Simulation summary

LuHfSbO6 in P312 by r2SCAN+D3(BJ)-ATM → ΔHf -2.95 eV atom⁻¹
vanadium tungsten carbide (VW2C2) in Immm by HSE → ΔHf -0.19 eV atom⁻¹
Li2PbSSe2 in Cmc21 by r²SCAN → ΔHf -0.83 eV atom⁻¹
MgZn3S2Se2 in R3m by MS0 (remark: doubtful: the cell isn't fully relaxed) → ΔHf -0.90 eV atom⁻¹